First-principles data

PBEsol predicts that Co substituting for Ni at the (101) twin boundary in MnP-type NiSi (0.99 solute atoms per nm²) (remark: not checked against measurements; a lower structure may exist; the solute's site lies off the boundary plane) has a lowest segregation energy relative to the same kind of site in bulk NiSi (negative if bound) of 0.08 eV.